crystal  space group  system  theory  result  measured
Al4Pd3  Cmmm, No. 65  -  r2SCAN  ρ 6.63 g cm⁻³; cohesive energy 4.56 eV/atom; density of states at the Fermi level 0.316 per eV per atom  -
SSc4Se4  I4/m, No. 87  -  r2SCAN  ρ 4.52 g cm⁻³; signed distance to the hull of all other phases (positive above) 25 meV atom⁻¹; cohesive energy 5.22 eV/atom; density of states at the Fermi level 0.46 per eV per atom  -
Cs13Ge16MgNa  P2_1/c, No. 14  -  r2SCAN  ρ 3.79 g cm⁻³; signed distance to the hull of all other phases (positive above) 3 meV atom⁻¹; cohesive energy 2.69 eV/atom  -
MgO6Sn2Sr  R-3, No. 148  -  r2SCAN+rVV10  ρ 5.75 g cm⁻³; signed distance to the hull of all other phases (positive above) 69 meV atom⁻¹; cohesive energy 5.16 eV/atom  -
Na2Li8O5  C2/m  -  r2SCAN  ρ 2.14 g cm⁻³; signed distance to the hull of all other phases (positive above) 79 meV atom⁻¹; cohesive energy 3.71 eV/atom  -
tetragonal C2Y  I4/mmm, No. 139  -  r2SCAN  ρ 4.49 g cm⁻³; signed distance to the hull of all other phases (positive above) 53 meV atom⁻¹; cohesive energy 6.81 eV/atom; density of states at the Fermi level 0.25 per eV per atom  density = 4.58 g/cm³ (X-ray density), cohesive energy = 6.81 eV per atom (tetragonal, atomization energy from thermochemical data at 298 K)
CaO2  C2/c, No. 15  spin-unpolarized  r2SCAN  ρ 3.24 g cm⁻³; cohesive energy 4.75 eV/atom  CaO2 (I4/mmm): density = 3.23 g/cm³
Li2O6RbSc3  P-3m1, No. 164  -  r2SCAN+rVV10  ρ 3.99 g cm⁻³; signed distance to the hull of all other phases (positive above) 43 meV atom⁻¹; cohesive energy 5.97 eV/atom  -
CeSmN2  R-3m  -  r2SCAN  ρ 8.15 g cm⁻³; signed distance to the hull of all other phases (positive above) 1 meV atom⁻¹; density of states at the Fermi level 0.48 per eV per atom  -
Ni23Y6  R3m, No. 160  -  r2SCAN  ρ 7.76 g cm⁻³; signed distance to the hull of all other phases (positive above) 35 meV atom⁻¹; density of states at the Fermi level 0.75 per eV per atom  -
AgZn2ScO4  P-3m1  -  r2SCAN  ρ 5.64 g cm⁻³; signed distance to the hull of all other phases (positive above) 3 meV atom⁻¹; cohesive energy 4.71 eV/atom  -
B2CsTa8Te8  P4/m, No. 83  -  r2SCAN  ρ 8.59 g cm⁻³; cohesive energy 5.61 eV/atom; density of states at the Fermi level 0.429 per eV per atom  -